DFT results

ordered Ga0.5Al0.5Sb (P-4m2, No. 115) by r2SCAN+rVV10 → formation energy per atom -0.22 eV/atom
Na3B2H6(BH4) (Pm) by DFT (r2SCAN) → formation energy per atom -0.34 eV/atom
Pb(AsF6)F3 (C2/c, No. 15) by optB86b-vdW → formation energy per atom -2.00 eV/atom
strontium yttrium sulfide (SrY2S4) (Fd-3m, No. 227) by DFT (r2SCAN) → formation energy per atom -2.38 eV/atom
rocksalt AgBr (Fm-3m, No. 225) by DFT (r2SCAN) → formation energy per atom -0.46 eV/atom [lab value: formation enthalpy -100.4 kJ/mol (bromargyrite, 298 K)]
Ba5Al4Si4H6 (R3m) by r2SCAN+rVV10 → formation energy per atom -0.57 eV/atom
LiGaGeO4 (P4_122, No. 91) by r2SCAN+rVV10 → formation energy per atom -2.12 eV/atom
ordered BSe0.5S0.5 (Cm, No. 8) by rev-vdW-DF2 → formation energy per atom -0.30 eV/atom